Simulation summary

r2SCAN+rVV10 gives C6H6NBr [P2_1/m] a bulk over shear modulus of 2.18, a longitudinal sound speed of 3.08 km/s, a transverse sound speed of 1.64 km/s, a mean sound speed of 1.83 km/s, a Debye temperature of 247 K and a minimum lattice thermal conductivity of 0.72 W/(m K).